crystal & symmetry & system & theory & remark & result \\
\hline
MnP-type platinum silicide & - & Cd$_\text{Si}$, 1 in 16 & optPBE-vdW & - & substitution energy 0.2 eV \\
Pb$_{2}$ZnO$_{2}$Cl$_{2}$ & C2/m & - & r2SCAN+rVV10 & - & electron effective mass 0.45 m_e \\
RuCu3Al6 & P3m1 & In substituting for Al (site 1 of 6), 1 in 18 & r2SCAN & - & substitution energy 0.7 eV \\
NpIr2Si2 & P4/nmm & - & PBEsol & not the ground state & volume 16 Å³/atom \\
Au$_{4}$Al & I4/m & - & HSE06 & - & density of states within about 0.2 eV of the Fermi level 0.236 states/eV per atom \\
TiFe$_{2}$Al & P4/mmm & Vac$_\text{Fe}^{×}$, 32-atom cell & r2SCAN & doubtful: the cells may be in different spin or electronic states, so their differences needn't come from the stated change & density of states within about 0.4 eV of the Fermi level 0.589 states/eV per atom; spin polarisation near the Fermi level -38.76 %; net spin moment of the cell 10.5 μB; largest spin moment on one atom 2.084 μB \\
CoPt2Ni3 & P-3m1 & (10-10) surface, 9.1 Å film & r2SCAN+rVV10 & - & work function 5.0 eV \\
Si$_{2}$GeSn & Pmm2 & Bi$_\text{Sn}$ (next to 2 Ge and 2 Sn), 1 in 8 & r2SCAN+SOC & doubtful: it includes the strain energy of another functional's geometry & substitution energy 1.0 eV \\
Mg$_{2}$NiCu$_{3}$ & R-3m & Ni$_\text{Cu}^{×}$, 24-atom cell, from the pure elements & r2SCAN & - & formation energy 0.0 eV \\
BaSnS3 & Pnma & (010) surface, 7.9 Å film & HSE06 & - & computed band gap 2.4 eV \\
InAl$_{5}$P$_{6}$ & C222 & - & r2SCAN & - & lattice constant a 5.543 Å; lattice constant b 16.60 Å; lattice constant c 5.542 Å \\
HfZrVTe$_{4}$Se$_{2}$ & P1 & - & HISS & - & computed band gap 0.0 eV \\
Y$_{6}$AuAg$_{5}$ & P2/m & Hg$_\text{Au}$, 1 in 4 & HSE06 & - & substitution energy 0.5 eV \\
AsS$_{2}$ & - & ultrathin sheet & r2SCAN & - & ionization potential 5.7 eV \\
IrCuAl$_{2}$ & Cmme & Zn$_\text{Al}$ (14-fold site), 1 in 24 & PET-OMAD-S (machine-learned potential) & - & substitution energy 0.8 eV \\
Mg$_{8}$Ga (001) & I4/mmm & 8.8 Å film & HSE06 & doubtful & density of states within about 0.2 eV of the Fermi level 0.425 states/eV per atom \\